First-principles data

In4Ta3NbO16 (C2, monoclinic)
functional: HSE06
remark: doubtful: it includes the strain energy of another functional's geometry
ΔE_mix vs. C2 InTaO4 and C2 InNbO4: 0.031 meV/atom

In4TaNb3O16 (C2, monoclinic)
functional: LDA
remark: doubtful: it includes the strain energy of another functional's geometry
ΔE_mix vs. C2 InTaO4 and C2 InNbO4: -0.133 meV/atom